DFT results

gadolinium monotelluride(111) (Fm-3m), outermost layer half a plane of Gd, subsurface Te / r2SCAN+rVV10 / site-projected magnetic moment of the outermost Gd atoms 7.27 Bohr magnetons
Ca4As2S(100) (I-42d), outermost layer half a plane of Ca, subsurface As and, on the other side, outermost layer half a plane of Ca, subsurface 2 S / DFT (r2SCAN) / mean surface energy γ 0.66 J/m² / offset of the empty surface band minimum below the bulk CBM 0.14 eV / average tensile surface stress (τ_11 + τ_22)/2 0.3 N/m
ZrRhSn (P-62c), (0001) surface, ending in Rh over 3 Sn / DFT (r2SCAN) / vacuum work function 4.60 eV
rhombohedral bismuth triiodide, substitutional nickel impurity at the bismuth site / r2SCAN+rVV10 with HSE06 band edges / unpaired electron count at charge +1 0.00 / unpaired electron count at charge 0 1 / unpaired electron count at charge -1 2 / unpaired electron count at charge -2 1 / unpaired electron count at charge -3 0.00
LaV2O9I (Pbcm), substitutional nitrogen impurity at the oxygen site, site 4d at 0.46 0.78 0.25 / r2SCAN with HSE06 band edges (remark: further charges may be stable) / ZPL energy for electron capture by the 0 charge state 2.30 eV / structural relaxation energy after a defect of charge 0 captures an electron 0.96 eV / avg. phonon energy (e⁻ capture at q = 0) 66 meV / S (Huang–Rhys, lower bound) for e⁻ capture at q = 0 14.5 / classical barrier height E_b for radiationless electron capture at defect charge 0 0.47 eV / E_em (radiative e⁻ capture, initial charge 0) 1.35 eV
indium vanadium oxide (InV2O5) (Cmcm), (023)-oriented surface, outermost layer O, subsurface O, O, O, In and V2O / DFT (r2SCAN) / displacement of surface oxygen atoms away from the middle of the slab -0.06 Å
tin telluride(101) (Pnma), outermost layer Sn, subsurface Sn, from the bulk band edges / r2SCAN+rVV10 / electron affinity (EA) 4.13 eV [measured: SnTe (cubic, Fm-3m): electron affinity 4.5 eV (298 K)]
ZrCaSi2O7 (C2), substitutional lithium impurity at the calcium site / hybrid DFT (HSE06) (remark: further charges may be stable) / (0/1-) defect level above the top of the valence band 0.75 eV / (0/1-) defect level below the bottom of the conduction band 5.84 eV
cobalt silicide (Co4Si) (I4/m), (110)-oriented surface, outermost layer Co, subsurface Co and Co / DFT (r2SCAN) / vacuum work function 4.29 eV
trititanium pentoxide(100) (C2/m), outermost layer 2 O, subsurface 2 Ti / DFT (r2SCAN) / site-projected magnetic moment of the outermost Ti atoms 0.01 Bohr magnetons
Ge2TeSe (Pm), Te vacancy / hybrid DFT (HSE06) (remark: further charges may be stable) / (2+/1+) defect level above the top of the valence band 0.20 eV / (2+/1+) defect level below the bottom of the conduction band 0.00 eV / (1+/0) defect level above the top of the valence band 0.20 eV / (1+/0) defect level below the bottom of the conduction band 0.00 eV
WMoS4 (P-3m1), Re on W's site, in the growth that favours it most / r2SCAN+rVV10 with HSE06 band edges (remark: further charges may be stable) / E_form at the VBM (q = +1) 0.02 eV / E_form at the VBM (q = -1) 2.39 eV
Mn2Fe(CN)6 (P-31m), (10-10) surface, ending in 2 N over Mn, from the bulk band edges / hybrid DFT (HSE06) / E_vac − E_VBM 6.94 eV
Nb-Ga-Al compound NbGa2Al (I-4m2), (001)-oriented surface, outermost layer GaAl, subsurface NbGa / DFT (r2SCAN) / vacuum work function 4.32 eV
cubic magnesium silicide, excess electron self-trapped as a small polaron / DFT (r2SCAN) (remark: no self-trapped carrier was found) / polaron self-trapping energy 0.00 eV
Cu2WO4 (P-1), Zn on Cu's site, site 2i at 0.22 0.7 0.4 / r2SCAN with HSE06 band edges / ZPL energy for hole capture by the 0 charge state 1.58 eV / relaxation energy E_rel (hole capture, initial charge 0) 0.25 eV / average vibrational quantum for hole capture by a center of charge 0 60 meV / classical nonradiative hole-trapping barrier (defect charge 0 before capture) 1.80 eV / E_em (radiative h⁺ capture, initial charge 0) 1.33 eV / emission FWHM at 300 K for hole capture in charge state 0 0.32 eV